C–Si in Al26Ga10N36 | HSE06 level and multiphonon plus radiative capture, with detailed balance | temperature of the DLTS peak 369 K